Computed values

According to PBEsol, B$_{2}$Ga$_{2}$LuY$_{3}$ (Cm) has an average DOS within approximately ±0.4 eV of the Fermi level of 0.737 states/eV per atom, a modulus of rigidity (Hill average) of 58.51 GPa, an E$_{Hill}$ of 143.2 GPa, a frequency of the highest optical mode at Γ in the computed cell of 447.7 cm^-1, a polycrystalline Poisson's ratio ν (Hill average) of 0.224 and a longitudinal sound velocity v$_{l}$ (polycrystalline) of 5.019 km s⁻¹.
At the r2SCAN+D3(BJ) level, GaNbPd (Fmm2) shows an average DOS within approximately ±0.4 eV of the Fermi level of 0.381 states/eV per atom.
At the r2SCAN level, CdSc$_{4}$Sn$_{4}$Zn$_{3}$ (Imm2) shows an average DOS within approximately ±0.4 eV of the Fermi level of 0.404 states/eV per atom and a frequency of the highest optical mode at Γ in the computed cell of 220.2 cm^-1.
At the HSE06 level, AlAs$_{3}$Ga$_{7}$N$_{5}$ (P3m1) (under biaxial strain of -3% in the (0001) plane) shows an average DOS within approximately ±0.4 eV of the Fermi level of 0.058 states/eV per atom, an E$_{strain}$ of 23.54 meV/atom and a mean biaxial stress (tension positive) of -8.813 GPa.
At the LDA level, CaNi$_{4}$S$_{8}$ (R$\bar{3}$m) shows an average DOS within approximately ±0.4 eV of the Fermi level of 0.710 states/eV per atom.
According to PBEsol, CuAu-I-type platinum manganese has an average DOS within approximately ±0.4 eV of the Fermi level of 0.632 states/eV per atom, a frequency of the highest optical mode at Γ in the computed cell of 236.4 cm^-1 and a maximum site-projected spin moment of 3.497 μ_B. Experimentally, MnPt (P4/mmm) has an ordered moment of 4.3 μB (for Mn, atomically ordered).
At the optB86b-vdW level, Al$_{2}$C$_{3}$GaW$_{6}$ (Cm) shows an average DOS within approximately ±0.4 eV of the Fermi level of 0.604 states/eV per atom.
According to PBEsol, C$_{3}$N$_{3}$Ta$_{2}$V$_{4}$ (P3m1) has an average DOS within approximately ±0.4 eV of the Fermi level of 0.524 states/eV per atom, a modulus of rigidity (Hill average) of 151.1 GPa, an E$_{Hill}$ of 393.0 GPa, an elastic stiffness constant C$_{11}$ of 584.5 GPa, an elastic stiffness constant C$_{12}$ of 195.9 GPa and an elastic stiffness constant C$_{13}$ of 188.9 GPa.
At the r2SCAN level, CoFe$_{4}$Ga (P4/mmm) shows an average DOS within approximately ±0.4 eV of the Fermi level of 0.564 states/eV per atom, a spin polarisation in the vicinity of the Fermi level of -45.74 % and a maximum site-projected spin moment of 2.904 μ_B.
At the LDA level, Pt$_{4}$W (I4/m) shows an average DOS within approximately ±0.4 eV of the Fermi level of 0.808 states/eV per atom.
At the vdW-DF-cx level, HfSe$_{6}$SnZr (R3) shows an average DOS within approximately ±0.4 eV of the Fermi level of 0.264 states/eV per atom.
According to PBEsol, Co$_{3}$NiSi$_{2}$ (P$\bar{4}$m2) has an average DOS within approximately ±0.4 eV of the Fermi level of 1.116 states/eV per atom and a frequency of the highest optical mode at Γ in the computed cell of 431.4 cm^-1.